Simulation summary

crystal & space group & method & electron effective mass [electron masses] \\
\hline
V₂MoO₈ & P2 & LAK & 1.10 \\
Li3VS4 & P-43m & LAK & 2.27 \\